First-principles data

Task: estimate the r²SCAN result for ScSnNbO6 in P42nm (calculated at 300 K).
Answer: phonon thermal conductivity in the a direction inside one 100 nm grain 7.8 W/m-K, κL ∥ b (within one 100 nm grain) 7.8 W/m-K and phonon thermal conductivity in the c direction inside one 100 nm grain 6.9 W/m-K

Task: estimate the r²SCAN result for Ca2BiScO6 in P21/c (calculated at 600 K).
Answer: phonon thermal conductivity in the a direction inside one 100 nm grain 1.9 W/m-K, κL ∥ b (within one 100 nm grain) 1.9 W/m-K and phonon thermal conductivity in the c direction inside one 100 nm grain 2.0 W/m-K

Task: estimate the r²SCAN result for ScAs3O9 in Cc (at 600 K).
Answer: phonon thermal conductivity in the a direction inside one 100 nm grain 1.2 W/m-K, κL ∥ b (within one 100 nm grain) 1.2 W/m-K and phonon thermal conductivity in the c direction inside one 100 nm grain 1.1 W/m-K

Task: estimate the r²SCAN result for Ni7PdSi8 in P-1 (calculated at 600 K) (remark: metallic, and in good metals electrons carry most of the heat; the lattice part leaves out scattering by electrons, so may be too high).
Answer: phonon thermal conductivity in the a direction inside one 100 nm grain 2.7 W/m-K, κL ∥ b (within one 100 nm grain) 2.7 W/m-K and phonon thermal conductivity in the c direction inside one 100 nm grain 2.5 W/m-K

Task: estimate the r2SCAN+rVV10 result for SnTeSe4 in P2/m (at 600 K).
Answer: phonon thermal conductivity in the a direction inside one 100 nm grain 1.9 W/m-K, κL ∥ b (within one 100 nm grain) 2.3 W/m-K and phonon thermal conductivity in the c direction inside one 100 nm grain 0.56 W/m-K

Q: What does r2SCAN+rVV10 give for Cu2MgSiTe4 in I-42m (calculated at 300 K)?
A: The phonon thermal conductivity in the a direction inside one 100 nm grain is 3.2 W/m-K, the κL ∥ b (within one 100 nm grain) is 3.2 W/m-K and the phonon thermal conductivity in the c direction inside one 100 nm grain is 2.3 W/m-K.

Q: What does r²SCAN give for chalcopyrite BeSiN2 in I-42d (at 600 K)?
A: The phonon thermal conductivity in the a direction inside one 100 nm grain is 41 W/m-K, the κL ∥ b (within one 100 nm grain) is 41 W/m-K and the phonon thermal conductivity in the c direction inside one 100 nm grain is 46 W/m-K.

Task: estimate the r2SCAN+rVV10 result for NbS3-I in P-1 (calculated at 600 K).
Answer: phonon thermal conductivity in the a direction inside one 100 nm grain 4.7 W/m-K, κL ∥ b (within one 100 nm grain) 6.6 W/m-K and phonon thermal conductivity in the c direction inside one 100 nm grain 0.54 W/m-K

Task: estimate the r²SCAN result for Mn2TiS4 in Cm (calculated at 300 K).
Answer: phonon thermal conductivity in the a direction inside one 100 nm grain 1.1 W/m-K, κL ∥ b (within one 100 nm grain) 2.3 W/m-K and phonon thermal conductivity in the c direction inside one 100 nm grain 1.2 W/m-K

Task: estimate the r²SCAN result for Mg2B2O5 in P-1 (at 600 K).
Answer: phonon thermal conductivity in the a direction inside one 100 nm grain 5.1 W/m-K, κL ∥ b (within one 100 nm grain) 4.5 W/m-K and phonon thermal conductivity in the c direction inside one 100 nm grain 4.1 W/m-K

Task: estimate the r²SCAN result for CoCr2SeS3 in Imm2 (calculated at 300 K).
Answer: phonon thermal conductivity in the a direction inside one 100 nm grain 7.1 W/m-K, κL ∥ b (within one 100 nm grain) 7.1 W/m-K and phonon thermal conductivity in the c direction inside one 100 nm grain 6.1 W/m-K

Task: estimate the r²SCAN result for β-NaAlO2 (calculated at 600 K).
Answer: phonon thermal conductivity in the a direction inside one 100 nm grain 3.2 W/m-K, κL ∥ b (within one 100 nm grain) 4.2 W/m-K and phonon thermal conductivity in the c direction inside one 100 nm grain 3.4 W/m-K

Q: What does r²SCAN give for CuGaSeS in I212121 (calculated at 600 K)?
A: The phonon thermal conductivity in the a direction inside one 100 nm grain is 1.8 W/m-K, the κL ∥ b (within one 100 nm grain) is 1.9 W/m-K and the phonon thermal conductivity in the c direction inside one 100 nm grain is 1.8 W/m-K.

Q: What does r2SCAN+rVV10 give for MnSnS3 in Pnma (calculated at 300 K) (remark: metallic, and in good metals electrons carry most of the heat; the lattice part leaves out scattering by electrons, so may be too high)?
A: The phonon thermal conductivity in the a direction inside one 100 nm grain is 0.67 W/m-K, the κL ∥ b (within one 100 nm grain) is 3.6 W/m-K and the phonon thermal conductivity in the c direction inside one 100 nm grain is 0.40 W/m-K.

Q: What does r²SCAN give for LaSb5O12 in R-3m (calculated at 600 K)?
A: The phonon thermal conductivity in the a direction inside one 100 nm grain is 2.6 W/m-K, the κL ∥ b (within one 100 nm grain) is 2.6 W/m-K and the phonon thermal conductivity in the c direction inside one 100 nm grain is 1.5 W/m-K.

Task: estimate the r²SCAN result for Sc2Te in Pnma (calculated at 600 K) (remark: metallic, and in good metals electrons carry most of the heat; the lattice part leaves out scattering by electrons, so may be too high).
Answer: phonon thermal conductivity in the a direction inside one 100 nm grain 0.77 W/m-K, κL ∥ b (within one 100 nm grain) 1.3 W/m-K and phonon thermal conductivity in the c direction inside one 100 nm grain 0.93 W/m-K

Task: estimate the r²SCAN result for LiCaGaN2 in P21/c (calculated at 600 K).
Answer: phonon thermal conductivity in the a direction inside one 100 nm grain 2.9 W/m-K, κL ∥ b (within one 100 nm grain) 2.7 W/m-K and phonon thermal conductivity in the c direction inside one 100 nm grain 3.5 W/m-K

Q: What does r²SCAN give for Hg2SnSiP4 in I-4 (at 600 K)?
A: The phonon thermal conductivity in the a direction inside one 100 nm grain is 0.65 W/m-K, the κL ∥ b (within one 100 nm grain) is 0.65 W/m-K and the phonon thermal conductivity in the c direction inside one 100 nm grain is 0.55 W/m-K.

Q: What does r2SCAN+U+rVV10 give for VBr2 in P-3m1 (calculated at 600 K)?
A: The phonon thermal conductivity in the a direction inside one 100 nm grain is 4.9 W/m-K, the κL ∥ b (within one 100 nm grain) is 4.9 W/m-K and the phonon thermal conductivity in the c direction inside one 100 nm grain is 0.45 W/m-K.

Task: estimate the r²SCAN result for Ba3TeO6 in R-3 (calculated at 600 K).
Answer: phonon thermal conductivity in the a direction inside one 100 nm grain 1.4 W/m-K, κL ∥ b (within one 100 nm grain) 1.4 W/m-K and phonon thermal conductivity in the c direction inside one 100 nm grain 1.2 W/m-K

Q: What does r²SCAN give for Ag2MgSiSe3S in Cm (calculated at 300 K)?
A: The phonon thermal conductivity in the a direction inside one 100 nm grain is 0.73 W/m-K, the κL ∥ b (within one 100 nm grain) is 0.58 W/m-K and the phonon thermal conductivity in the c direction inside one 100 nm grain is 0.54 W/m-K.

Task: estimate the r2SCAN+U result for Ba4Mn3ScO12 in R-3m (calculated at 300 K).
Answer: phonon thermal conductivity in the a direction inside one 100 nm grain 2.7 W/m-K, κL ∥ b (within one 100 nm grain) 2.7 W/m-K and phonon thermal conductivity in the c direction inside one 100 nm grain 3.3 W/m-K

Q: What does r²SCAN give for Ge2B2O5 in P1 (calculated at 600 K)?
A: The phonon thermal conductivity in the a direction inside one 100 nm grain is 1.2 W/m-K, the κL ∥ b (within one 100 nm grain) is 1.1 W/m-K and the phonon thermal conductivity in the c direction inside one 100 nm grain is 2.0 W/m-K.

Task: estimate the r²SCAN result for Ba2Ta6O15(SeO3)2 in C2/m (calculated at 300 K).
Answer: phonon thermal conductivity in the a direction inside one 100 nm grain 1.9 W/m-K, κL ∥ b (within one 100 nm grain) 2.3 W/m-K and phonon thermal conductivity in the c direction inside one 100 nm grain 1.3 W/m-K